Simulation summary

compound	system	method	remark	emission linewidth at 0 K for hole capture by the -1 charge state [eV]
baddeleyite-type hafnium(IV) oxide	F_{O}-H_{i} complex, on the O site with 3 Hf neighbours at a mean 2.08 Å, net spin 0 μB at charge 0 and 1 μB at charge -1	HISS	one charge is never the lowest (negative U); the host also self-traps holes; such values missed their lab check	0.56